La₃NiAl₅ in No. 189 / DFT-LDA / formation enthalpy -0.4 eV/atom
Sr2SnO4 in P42/ncm / SevenNet-l3i5 (machine-learned potential) / formation enthalpy -2.4 eV/atom
GaLuO₃ in No. 63 / HSE / formation enthalpy -2.8 eV/atom
ordered KI₁.₅Br₀.₅ in No. 12 / r²SCAN / formation enthalpy -1.3 eV/atom
Ta₃W₅ in No. 155 / RPA@r2SCAN / formation enthalpy 0.1 eV/atom
Pd₅Te in No. 65 / r2SCAN+SOC (remark: doubtful: it includes the strain energy of another functional's geometry) / formation enthalpy -0.2 eV/atom
Sc6IrAs2 in P-62m / PET-MAD-S 1.6 (machine-learned potential) / formation enthalpy -1.0 eV/atom
Ca₄PdIn in No. 15 / MACE-MPA-0 (machine-learned potential) / formation enthalpy -0.4 eV/atom
Zr₂PdGa in No. 123 / r²SCAN / formation enthalpy -0.6 eV/atom
TiMo₃S₄Se₂Te₂ in No. 8 / r2SCAN+D3(BJ)-ATM (remark: doubtful: it includes the strain energy of another functional's geometry) / formation enthalpy -0.8 eV/atom
BaAg2SnTeS2Se in P1 / PBEsol+D3 (remark: doubtful: it includes the strain energy of another functional's geometry) / formation enthalpy -0.7 eV/atom
BaSrAg₂Au₂Sn₂Se₈ in No. 3 / GGA-PBEsol / formation enthalpy -0.7 eV/atom
Ba₃NiRu₂Ir₃As₆ in No. 22 / SOGGA (remark: doubtful: it includes the strain energy of another functional's geometry) / formation enthalpy -0.7 eV/atom
Ba₃SrAu₄Sn₂ in No. 5 / DFT-LDA (remark: doubtful: it includes the strain energy of another functional's geometry) / formation enthalpy -0.7 eV/atom
Mg₃Y₂Co₂ in No. 65 / HSE (remark: doubtful: it includes the strain energy of another functional's geometry) / formation enthalpy 0.1 eV/atom
K₂Ni₄Te₃Se in No. 38 / r²SCAN / formation enthalpy -0.5 eV/atom
Cs₆AgAuO₂ in No. 187 / vdW-DF-cx / formation enthalpy -0.9 eV/atom
ZrNbFe2As2 in Pmn21 / PET-OMat-S (machine-learned potential) / formation enthalpy -0.6 eV/atom
BaSr₃Au₈Al₄Sn₄ in No. 107 / GGA-PBEsol / formation enthalpy -0.6 eV/atom
BaMgSeSO₈ in No. 146 / r²SCAN / formation enthalpy -2.0 eV/atom
RbAg2AuSe2 in C2/m / GGA-PBEsol / formation enthalpy -0.4 eV/atom
Sc₂IrPt₃ in No. 166 / BLYP (remark: doubtful: it includes the strain energy of another functional's geometry) / formation enthalpy -0.9 eV/atom
Hf₂TiTe₆ in No. 12, two-dimensional crystal, thickness 1 layer / PET-MAD-S 1.6 (machine-learned potential) (remark: doubtful: it includes the strain energy of another functional's geometry) / formation enthalpy -0.9 eV/atom
FeCo₃Ge in No. 63 / SevenNet-l3i5 (machine-learned potential) / formation enthalpy -0.2 eV/atom